Computed values

With PBEsol, we obtain for ruthenium atoms randomly occupying molybdenum lattice sites in Mo (Im3̄m, cubic) (6.0 per 100 lattice sites) a typical dNN(Ru–Ru) of 3.13 angstrom, a typical nearest-neighbor distance from Ru to Mo of 2.67 angstrom and a typical dNN(Mo–Mo) of 2.68 angstrom.